First-principles data

Within DFT-r2SCAN, La7Te (Cmcm) is found to have a shortest La–Te bond length of 3.28 Å and a shortest La–La distance of 3.60 Å.
Within DFT-r2SCAN, Tl4PaNp3O12 (C2/m) is found to have a shortest Np–O bond length of 2.01 Å, a shortest Pa–O bond length of 2.14 Å and a shortest Tl–O bond length of 3.05 Å.
Pd5Pt6Sb (Immm) was studied in DFT-r2SCAN, where its shortest Pd–Pt bond length equals 2.76 Å, its shortest Pt–Pt distance equals 2.77 Å, its shortest Pd–Sb bond length equals 2.78 Å and its shortest Pd–Pd distance equals 2.79 Å.
Within DFT-r2SCAN, CaLaIrGa (Amm2) is found to have a shortest Ir–Ga bond length of 2.58 Å, a shortest La–Ir bond length of 3.01 Å and a shortest Ca–Ga bond length of 3.08 Å.
VFeRuZn (F-43m) was studied in DFT-r2SCAN, where its shortest Fe–Zn bond length equals 2.55 Å, its shortest V–Fe bond length equals 2.55 Å and its shortest V–Ru bond length equals 2.55 Å.
Within DFT-r2SCAN, Pd5Al2Ge (Pbam) is found to have a shortest Pd–Ge bond length of 2.46 Å and a shortest Pd–Al bond length of 2.53 Å.
ScCoIr2B2 (Cmmm) was studied in DFT-r2SCAN, where its shortest Co–B bond length equals 2.00 Å, its shortest Ir–B bond length equals 2.19 Å and its shortest Sc–Sc distance equals 2.97 Å.
Within DFT-r2SCAN, HfNbSn4 (I4/mcm) is found to have a shortest Hf–Nb bond length of 2.88 Å and a shortest Nb–Sn bond length of 2.96 Å.
Within r²SCAN+rVV10, C8H12N6NiO6 (P21/c) is found to have a shortest O–H bond length of 0.98 Å, a shortest C–H bond length of 1.08 Å, a shortest C–O bond length of 1.25 Å, a shortest C–N bond length of 1.32 Å and a shortest Ni–N bond length of 2.04 Å.
Within r²SCAN+rVV10, C10H10BCl3CuF4N2S2 (P-1) is found to have a shortest N–H bond length of 1.03 Å, a shortest H–C bond length of 1.08 Å, a shortest C–C distance of 1.37 Å, a shortest B–F bond length of 1.39 Å, a shortest C–S bond length of 1.75 Å and a shortest Cu–Cl bond length of 2.25 Å.
Ca11MgSb9 (Iba2) was studied in r²SCAN+rVV10, where its shortest Mg–Sb bond length equals 2.84 Å, its shortest Sb–Sb distance equals 2.89 Å and its shortest Ca–Sb bond length equals 3.00 Å.
Cu2NiGeTe4 (I-42m) was studied in r²SCAN+rVV10, where its shortest Ni–Te bond length equals 2.47 Å, its shortest Cu–Te bond length equals 2.53 Å and its shortest Ge–Te bond length equals 2.65 Å.
Pd2AuBi (Fm-3m) was studied in DFT-r2SCAN, where its shortest Pd–Au bond length equals 2.87 Å and its shortest Pd–Bi bond length equals 2.87 Å.
Ca3NbN3 (Cmcm) was studied in DFT-r2SCAN, where its shortest Nb–N bond length equals 1.94 Å and its shortest Ca–N bond length equals 2.44 Å.
Within DFT-r2SCAN, NaCdAlF6 (Pnma) is found to have a shortest Al–F bond length of 1.76 Å, a shortest Cd–F bond length of 2.25 Å and a shortest Na–F bond length of 2.27 Å.
TaCoSi (P21/m) was studied in DFT-r2SCAN, where its shortest Co–Si bond length equals 2.28 Å and its shortest Ta–Si bond length equals 2.54 Å.